rhombohedral Sb2Se3 (R-3m), sheet, 1 layer
functional: r²SCAN+D4
E_f: -0.2 eV atom⁻¹

SnCdSeTe (#160)
functional: PET-OMat-S (machine-learned potential)
E_f: -0.4 eV atom⁻¹

SnGe2SeTe2 (#156)
functional: DFT-PBEsol
E_f: -0.2 eV atom⁻¹

ordered In0.5Ga0.5As0.5Sb0.5 (#156)
functional: DFT-PBEsol
E_f: -0.1 eV atom⁻¹

In3GaN4 (Pm)
functional: DFT (LDA)
remark: doubtful: it includes the strain energy of another functional's geometry
E_f: -0.3 eV atom⁻¹

Rb2SnBrCl5 (#107)
functional: DFT-PBE
E_f: -1.5 eV atom⁻¹

ordered Cd0.5Zn0.5Cl2 (#10)
functional: DFT-PBE
remark: doubtful: it includes the strain energy of another functional's geometry
E_f: -1.1 eV atom⁻¹

HfGeSn4N8 (#6)
functional: DFT-PBEsol
E_f: -0.1 eV atom⁻¹